Within HSE06-D3(BJ)//r2SCAN+rVV10 with a CCSD(T) cluster correction, the etch step (*O)Si(OH)3 + H2O(g) + H2O(g) → *OH + H2O(g) + Si(OH)4(g) (H2O breaking the last Si-O back bond, with a second H2O as the proton's relay; once the site has reacted with 2 H2O) on α-quartz SiO2(10-10) with 7.6 vicinal silanols per nm² (1.31 nm² cell) (remark: r2SCAN+rVV10 missed its lab check on barriers; a better way to the gas may need less; a higher saddle may lie on the way; other bonds change too) is found to have an overall barrier (largest rise from any state to a later one, desorption included) of 2.25 eV.